Calculated properties

| compound | space group | theory | theoretical band gap [eV] |
|---|---|---|---|
| NaSrSb | F-43m, no. 216 | DFT-HSE06 | 2.2 |
| N₂H₈ThW₆S₂₀Br₈Cl₆ | P-1, no. 2 | HSE06+D3 | 3.0 |
| Sc₂AlN | C2/c, no. 15 | DFT-HSE06 | 0.0 |
| MoRe₂As₇ | I4/mmm, no. 139 | DFT-HSE06 | 1.3 |